formula & space group & method & result \\
\hline
Eu2BN2I & P2_1/m, no. 11 & r²SCAN & C46 -0.7 GPa \\
LaRh2GeSi & I4mm & r²SCAN & C11 231 GPa; C12 103 GPa; C13 87.6 GPa; C33 155 GPa; C44 90.3 GPa; C66 109 GPa \\
SrZn & Cmcm, no. 63 & r²SCAN & C55 13.0 GPa; C66 16.8 GPa \\
Pd2Cu2Au5 & P-1, no. 2 & r²SCAN & C44 33.4 GPa; C55 32.8 GPa; C66 41.0 GPa; C14 2.5 GPa; C15 -15.8 GPa; C16 0.4 GPa \\
La2CoSn2 & C2/m, no. 12 & r²SCAN & C44 49.2 GPa; C55 21.5 GPa; C66 38.5 GPa; C15 -10.5 GPa; C25 -6.8 GPa; C35 -22.5 GPa \\
Nb3WS6 & P6_322, no. 182 & r²SCAN & C11 216 GPa; C12 63.2 GPa; C13 71.0 GPa; C33 216 GPa; C44 93.9 GPa \\
CaPd4Al8 & I4/mmm, no. 139 & r²SCAN & C11 251 GPa; C12 64.7 GPa; C13 60.3 GPa; C33 243 GPa; C44 62.8 GPa; C66 66.6 GPa \\
Tl2Ta2(HP5O16)(PO4)2 & P2_1/m, no. 11 & r²SCAN & C11 82.0 GPa; C12 16.7 GPa; C13 14.1 GPa; C22 47.7 GPa; C23 16.2 GPa; C33 86.0 GPa \\
Sc4P3Se & Cmmm, no. 65 & r²SCAN & C44 58.1 GPa; C55 94.3 GPa; C66 58.2 GPa \\
C14H8Cl2 & P-1, no. 2 & r²SCAN+rVV10 & C44 5.9 GPa; C55 5.5 GPa; C66 3.2 GPa; C14 -0.4 GPa; C15 0.5 GPa; C16 -0.9 GPa \\
L-SbOF & - & r²SCAN+rVV10 & C11 57.8 GPa; C12 19.2 GPa; C13 18.8 GPa; C22 152 GPa; C23 9.5 GPa; C33 38.4 GPa \\
Ti3Sn5S12 & Pm & r²SCAN+rVV10 & C44 18.6 GPa; C55 24.5 GPa; C66 28.5 GPa; C15 -1.1 GPa; C25 -1.1 GPa; C35 0.8 GPa \\